DFT results

Q: What does HSE06 hybrid DFT give for CsMg<sub>2</sub>Cd<sub>2</sub>As<sub>3</sub> (space group P-4m2, #115)?
A: The calculated E<sub>g</sub>^dir is 1.445 eV, the Hill-averaged shear modulus G<sub>H</sub> is 17.03 GPa, the modulus of elasticity (Hill average) is 42.55 GPa, the elastic tensor component C<sub>11</sub> is 78.10 GPa, the elastic tensor component C<sub>12</sub> is 13.22 GPa and the elastic tensor component C<sub>13</sub> is 11.48 GPa.